r²SCAN predicts that trigonal RhPt₂Ga₂ (space group P3̄m1, No. 164) has a real relative permittivity (n² − k²) at 633 nm of -3.4 and an imaginary part of the relative permittivity at 633 nm of 21. r²SCAN predicts that monoclinic RbNaScF₅ (space group C2/c, No. 15) has an average volume per atom of 17 A^3/atom. r²SCAN predicts that tetragonal Hf₂OsH₂ (space group I4/mmm, No. 139) has a DOS at the Fermi level of 0.12 per eV per atom. r²SCAN gives Ta10Al6B (space group P-31m) an ε2^inter(0.5 eV) of 59, an ε2^inter(0.75 eV) of 44, an ε2^inter(1 eV) of 30, an ε2^inter(1.25 eV) of 26, an ε2^inter(1.5 eV) of 26 and an ε2^inter(2 eV) of 26. r2SCAN+U gives monoclinic NaGeWO₅ (space group C2/c, No. 15) an electron effective mass m* of 2.20 mₑ. r²SCAN gives tetragonal SrPd₄Bi₂ (space group P4₂/mnm, No. 136) a mean Bader basin volume V_Bader of Sr of 19.1 Å^3, a mean Bader basin volume V_Bader of Pd of 19.7 Å^3 and a mean Bader basin volume V_Bader of Bi of 26.1 Å^3. r2SCAN+U gives monoclinic WO(PO₄) (space group C2/c, No. 15) an absolute value of the spin moment μS at the W site (SOC included) of 0.43 μB. r²SCAN predicts that monoclinic MgAg₂Au₈ (space group C2/m, No. 12) has a L* value of 91, an a* of -3, a CIELAB b* of 31 and a C* (CIELAB color) of 32.